DFT results

CaPb2SnTe4 (space group P2/m) ([001] axis strained by +2.4%, remaining dimensions unchanged) was studied in optPBE-vdW, where its E_strain equals 3.934 meV per atom and its longitudinal stress in uniaxial tension (+) or compression (−) equals 1.493 GPa.

MgCd3Hg2S6 (space group P3m1) (+1.6% uniaxial strain along [11-20]) was studied in GGA-PBEsol, where its E_strain equals 0.927 meV per atom and its longitudinal stress in uniaxial tension (+) or compression (−) equals 0.759 GPa.